Calculated properties

According to r²SCAN with HSE06 band edges, a Zn substitutional on Zr in zirconium orthosilicate (I4<sub>1</sub>/amd, tetragonal) (Δμ<sub>i</sub> = 0 for all elements, relative to the elemental phases) (remark: not checked against measurements) has an E<sub>form</sub> (E<sub>F</sub> at midgap) of 8.14 eV and a ground-state defect charge for E<sub>F</sub> − E<sub>V</sub> = E<sub>g</sub>/2 of -2 e.

At the DFT-HSE06 level, a La substitutional on Si in 4H-carborundum (substitutional 2a site bonded to 4 C, mean bond length at the site 1.88 Å, atoms exchanged with the pure elemental phases) (remark: a hybrid suits this metal reservoir poorly; not checked against measurements) shows an E<sub>form</sub> (E<sub>F</sub> at midgap) of 5.54 eV, a ground-state defect charge for E<sub>F</sub> − E<sub>V</sub> = E<sub>g</sub>/2 of -1 e, a defect formation energy at the valence band maximum (q = +2) of 5.31 eV, a defect formation energy at the valence band maximum (q = +1) of 5.46 eV, a defect formation energy at the valence band maximum (q = 0) of 6.04 eV and a defect formation energy at the valence band maximum (q = -1) of 7.11 eV.

According to r²SCAN with HSE06 band edges, an Au substitutional on Ga in monoclinic gallia (4i Wyckoff site, 6 O neighbours, mean distance 2.00 Å, chemical potentials set to the elemental phases) (remark: not checked against measurements) has an E<sub>form</sub> (E<sub>F</sub> at midgap) of 6.55 eV and a ground-state defect charge for E<sub>F</sub> − E<sub>V</sub> = E<sub>g</sub>/2 of 1 e.

At the rev-vdW-DF2 with HSE06 band edges level, Co in an interstitial position in hexagonal boron nitride (Δμ<sub>i</sub> = 0 for all elements, relative to the elemental phases) (remark: a lower state may be missing; not checked against measurements) shows an E<sub>form</sub> (E<sub>F</sub> at midgap) of 3.39 eV and a ground-state defect charge for E<sub>F</sub> − E<sub>V</sub> = E<sub>g</sub>/2 of 1 e.